Computed values

rhombohedral GaIrSrBa [R3m], (11-20) facet, 8.7 Å slab / PBEsol / surface energy per unit area 0.64 J/m^2
cubic HgSnCs2Br6 [Fm-3m], substitutional Sb impurity at the Sn site, substituted fraction x = 1/4 / r2SCAN / computed energy gap between occupied and unoccupied states 0.000 eV
orthorhombic Rh8Sr3B6 [Fmmm], neutral Rh monovacancy (site 2 of 3), 34-site supercell, all Δμ = 0 relative to the elemental phases / r2SCAN / E_form 2.93 eV
Al2Te2BrI [P1] / r2SCAN+D3(BJ) / mean atomic volume 35.9 Å3/atom
cubic Nb3TiCN3 [Pm-3m], neutral Nb-on-Ti antisite defect, 32-site supercell, all Δμ = 0 relative to the elemental phases / HSE06 (remark: doubtful: it includes the strain energy of another functional's geometry) / E_form 1.27 eV
orthorhombic Ag2GeTe3 [Imm2], (010) facet, 13.1 Å slab / SevenNet-0 (machine-learned potential) / surface energy per unit area 0.11 J/m^2
monoclinic LaSrO4 [Cm], (010) facet, 10.1 Å slab / HISS / computed band gap 0.00 eV
B2 KF, substitutional Cl impurity at the F site, substituted fraction x = 1/16 / PBEsol / substitution energy 2.01 eV